{"compound": "hafnium copper silicide HfCuSi2", "space_group": "P4/nmm, no. 129", "system": "biaxially strained by +2.4% in the (001) plane, cell otherwise fixed", "method": "DFT (LDA)", "N(E) within ~0.2 eV of EF [states/eV per atom]": 0.416}
{"compound": "Y-Ag-Al compound Y3AgAl5", "space_group": "P-62m, no. 189", "method": "LDA (VWN)", "N(E) within ~0.2 eV of EF [states/eV per atom]": 0.390}